Computed values

a-SiO$_{2}$ terminated by OH at an areal density of 4.1 nm⁻², band of the O-H stretch of hydrogen-bonded OH bonded to Si (one mode per cell) at the reacting site before the step O-H* + O-Hf(OMe)3* → (O)2Hf(OMe)2* + MeOH (earlier: Hf(OMe)4 monomer binds at O-H and loses OMe as MeOH), 1.5 nm² per periodic cell
functional: rev-vdW-DF2
remark: not checked against measurements; one small patch, and a learned potential made the glass
infrared intensity (per cell, field normal to the surface): 5.3 km/mol